DFT results

| formula | system | method | remark | result |
|---|---|---|---|---|
| O vacancy near the interface of SiO2 on Si(001) under 1.5% biaxial tension | 2.7 Å into the amorphous SiO2 from interface 1, at a site bonded to 2 Si | HSE06 | one site in one model | spin-only total magnetic moment of the supercell, charge state +1 1 Bohr magnetons; d_min(Si–Si) across the vacancy, q = +1 4.85 Å; max. Hirshfeld spin per atom (Si, q = +1) 0.43 Bohr magnetons |
| O vacancy near the Al₂O₃/4H-SiC(0001) interface | 4.8 Å into the amorphous Al2O3 from interface 1, the Si face, (0001), of 4H-SiC against Al2O3, at a site bonded to 4 Al | HSE06 | one site in one model | spin-only total magnetic moment of the supercell, charge state +2 0.00 Bohr magnetons; d_min(Al–Al) across the vacancy, q = +2 2.89 Å |
| N on O's site with added F near the interface of amorphous Al2O3 on amorphous InGaZnO4 | 2.5 Å into the amorphous InGaZnO4 from interface 1 | HSE06 | one site in one model | spin-only total magnetic moment of the supercell, charge state -2 0.00 Bohr magnetons |
| V_O with NH added, near the amorphous HfO₂/amorphous InGa₃Zn₂O₈ interface | 0.2 Å into the amorphous HfO2 from interface 1 | HSE06 | one site in one model; the passivant doesn't stay bonded at the defect | spin-only total magnetic moment of the supercell, charge state +4 2 Bohr magnetons; max. Hirshfeld spin per atom (N, q = +4) 1.04 Bohr magnetons |
| interstitial O near the interface of amorphous HfO2 on amorphous InGaZn4O7 | 4.3 Å into the amorphous HfO2 from interface 1, bonded to 2 Hf + 1 O at charge +2, bonded to 3 Hf at charge -2 | HSE06 | one site in one model | spin-only total magnetic moment of the supercell, charge state -2 0.00 Bohr magnetons; O–Hf bond length, the shortest bond of the O atom, in charge state -2 2.02 Å; IAO charge on the oxygen atom (q = -2) -0.75 e |
| interstitial H atom near the interface of a GeO₂ layer on Ge(001) | 4.2 Å into the Ge from interface 1, bonded to 2 Ge at charge +1, bonded to 1 Ge at charge -1 | HSE06 | one site in one model | spin-only total magnetic moment of the supercell, charge state +1 0.00 Bohr magnetons; H–Ge bond length, the shortest bond of the H atom, in charge state +1 1.664 Å; IAO charge on the hydrogen atom (q = +1) -0.10 e |
| free-standing 2H-MoTe₂ monolayer containing N_Te next to V_Te in the opposite Te sublayer | - | HSE06 | may be a broken-symmetry spin state; such sites, shapes and spins missed their lab check | net magnetic moment from spin at q = -2 3 Bohr magnetons |
| O vacancy near the SiO₂/4H-SiC(112̄0) interface | 2.0 Å into the amorphous SiO2 from interface 1, at a site bonded to 2 Si | HSE06 | one site in one model | spin-only total magnetic moment of the supercell, charge state +2 0.00 Bohr magnetons; d_min(Si–Si) across the vacancy, q = +2 3.55 Å |
| silicon in place of indium plus added hydrogen close to where amorphous Al₂O₃ meets the (001) surface of bixbyite-phase In₂O₃ | 3.7 Å into the bixbyite In2O3 from interface 1 | HSE06 | one site in one model | spin-only total magnetic moment of the supercell, charge state +2 0.00 Bohr magnetons |
| an extra K atom in silicon-rich hydrogenated amorphous silicon nitride (SiN:H) with 13% H | charge +1, mean over cells' lowest sites | r²SCAN | the glass is a bond-switching model | spin moment of the whole cell (N↑ − N↓) 0 Bohr magnetons |
| Co on S's site in free-standing monolayer 2H-WS2 | - | HSE06 | the spin is unsure; such sites, shapes and spins missed their lab check | net magnetic moment from spin at q = -1 2 Bohr magnetons |
| nitrogen vacancy (V_N) in the vicinity of the Al₂O₃/GaN(0001) interface | 0.9 Å into the GaN from interface 2, the N face, (000-1), of GaN against Al2O3, at a site bonded to 1 Al + 3 Ga | HSE06 | one site in one model | spin-only total magnetic moment of the supercell, charge state +1 0.00 Bohr magnetons; d_min(Ga–Ga) across the vacancy, q = +1 3.01 Å |